Formula	Space group	Case	Theory	Distance from the Ga atom to its nearest neighbour, Si (charge 0) [Å]	Displacement of the Ga atom from the lattice site (charge 0) [Å]
diamond cubic Si	Fd-3m	Ga on Si's site	HSE06	2.37	0.03